Compound & Space group & System & Functional & Heat of solution of selenium on the carbon sublattice [eV] & ΔH$_{sol}$(Se on C site) at saturation [eV] & Se_C defect relaxation volume ΔV$_{rel}$ [Å3] \\
\hline
V4AlC3 MAX phase & P63/mmc & dilute Se solute & DFT-r2SCAN & 3.26 & 4.90 & 14.5 \\
ZrNb$_5$C$_5$ & C2/m & Se as a dilute alloying solute & DFT-r2SCAN & 1.09 & 3.62 & 11.6 \\